- HfO₂ (hafnium oxide) (Pca2₁, #29), carbon atom occupying an oxygen lattice site (C_{O}), charge -1, spin 1/2, on the O site with 4 Hf at a mean 2.18 Å, about C1 symmetry, nucleus: O with 4 Hf at 2.14 to 2.25 Å, 2.52 Å from the atom with the most spin: HSE06 (remark: the electron may be partly the host's own) principal component of A(¹⁷O) with the smallest absolute value -19.7 MHz, intermediate-magnitude principal value of the ¹⁷O hyperfine tensor -19.8 MHz, principal component of A(¹⁷O) with the largest absolute value -48.9 MHz, core-polarisation term of the isotropic ¹⁷O HFCC 7.51 MHz
- HfZrO4 (Pc), La on Zr's site, polar orthorhombic phase, Hf and Zr in alternate (001) planes, charge +1, spin 1, about C1 symmetry, nucleus: O with 1 O at 2.08 Å, 1 Hf at 2.09 Å, 1 Zr at 2.13 Å and 1 La at 2.31 Å, 5.24 Å from the atom with the most spin: HSE06 (remark: a lower, rearranged state exists; the defect's images may have set the spin's place) principal component of A(¹⁷O) with the smallest absolute value 13.9 MHz, intermediate-magnitude principal value of the ¹⁷O hyperfine tensor 14.2 MHz, principal component of A(¹⁷O) with the largest absolute value -117 MHz, core-polarisation term of the isotropic ¹⁷O HFCC 37.8 MHz
- quartz (SiO₂) (P3₂21, #154), oxygen divacancy (Vac_{O}–Vac_{O}), charge -1, spin 1/2, about C2 symmetry, nucleus: O with 2 Si at 1.60 to 1.68 Å, 3.83 Å from the atom with the most spin, mean of 2 alike: HSE06 principal component of A(¹⁷O) with the smallest absolute value -39.8 MHz, intermediate-magnitude principal value of the ¹⁷O hyperfine tensor -40.9 MHz, principal component of A(¹⁷O) with the largest absolute value -61.6 MHz, core-polarisation term of the isotropic ¹⁷O HFCC 4.74 MHz
- beta-Ga₂O₃, carbon–carbon defect pair (C_{O}–C_{O}), charge -1, spin 1/2, on the O site with 3 Ga at a mean 1.87 Å and the O site with 3 Ga at a mean 1.87 Å, about C2h symmetry, nucleus: O with 3 Ga at 1.83 to 1.96 Å, 3.18 Å from the atom with the most spin, mean of 4 alike: HSE06 principal component of A(¹⁷O) with the smallest absolute value 0.19 MHz, intermediate-magnitude principal value of the ¹⁷O hyperfine tensor 0.35 MHz, principal component of A(¹⁷O) with the largest absolute value -2.57 MHz, core-polarisation term of the isotropic ¹⁷O HFCC 0.63 MHz
- α-Al2O3 (R-3c), F on O's site, charge 0, spin 1/2, about C2 symmetry, nucleus: O with 4 Al at 1.86 to 1.99 Å, 1.89 Å from the atom with the most spin, mean of 2 alike: HSE06 (remark: this charge is never the stable one) principal component of A(¹⁷O) with the smallest absolute value -39.1 MHz, intermediate-magnitude principal value of the ¹⁷O hyperfine tensor -39.1 MHz, principal component of A(¹⁷O) with the largest absolute value -45.0 MHz, core-polarisation term of the isotropic ¹⁷O HFCC 0.59 MHz
- InGaZnO₄ (indium gallium zinc oxide) (P2/m, #10), silver atom occupying a gallium lattice site (Ag_{Ga}), Ga and Zn ordered in rows, charge -1, spin 1/2, about Cs symmetry, nucleus: O with 1 Ag at 2.09 Å and 3 In at 2.16 to 2.19 Å, 2.09 Å from the atom with the most spin: HSE06 principal component of A(¹⁷O) with the smallest absolute value -33.5 MHz, intermediate-magnitude principal value of the ¹⁷O hyperfine tensor -33.6 MHz, principal component of A(¹⁷O) with the largest absolute value -93.3 MHz, core-polarisation term of the isotropic ¹⁷O HFCC 16.6 MHz
- monoclinic ZrO₂, nitrogen atom occupying an oxygen lattice site (N_{O}), charge 0, spin 1/2, on the O site with 3 Zr at a mean 2.09 Å, about C1 symmetry, nucleus: O with 3 Zr at 2.05 to 2.15 Å, 2.83 Å from the atom with the most spin: HSE06 (remark: this charge is never the stable one) principal component of A(¹⁷O) with the smallest absolute value -1.31 MHz, intermediate-magnitude principal value of the ¹⁷O hyperfine tensor -1.54 MHz, principal component of A(¹⁷O) with the largest absolute value -13.9 MHz, core-polarisation term of the isotropic ¹⁷O HFCC 3.32 MHz
- bixbyite In2O3 (Ia-3), Na on In's site, charge -1, spin 1/2, on the In site with 6 O at a mean 2.18 Å, about C1 symmetry, nucleus: O with 3 In at 2.16 to 2.40 Å and 1 Na at 2.48 Å, with the most spin: HSE06 (remark: this charge is never the stable one) principal component of A(¹⁷O) with the smallest absolute value 81.8 MHz, intermediate-magnitude principal value of the ¹⁷O hyperfine tensor 82.9 MHz, principal component of A(¹⁷O) with the largest absolute value -285 MHz, core-polarisation term of the isotropic ¹⁷O HFCC 106 MHz
- wurtzite ZnO (P63mc), N on O's site, charge +1, spin 1, about C1 symmetry, nucleus: O with 4 Zn at 1.96 to 1.98 Å, 3.14 Å from the atom with the most spin: HSE06 (remark: this charge is never the stable one) principal component of A(¹⁷O) with the smallest absolute value 0.39 MHz, intermediate-magnitude principal value of the ¹⁷O hyperfine tensor 0.56 MHz, principal component of A(¹⁷O) with the largest absolute value -8.80 MHz, core-polarisation term of the isotropic ¹⁷O HFCC 2.44 MHz